DFT results

DFT (LDA) run on ordered Sc0.1Ga0.1In0.6Al0.2N (C2, monoclinic) (remark: doubtful: it includes the strain energy of another functional's geometry) finished: mixing energy relative to ScIn3AlN5 and GaIn3AlN5 in the Imm2 structure = 2.791 meV per atom